First-principles data

compound, space group, system, method, theoretical E_LUMO − E_HOMO [eV]
Cu2ZnSnSe4, I-42m, -, HSE, 0.626
In₅GaAs₄Sb₂, Pmm2, "neutral vacant As site (Va_As) (site 2 of 4), 24-atom supercell", PBEsol+D3(BJ), 0.000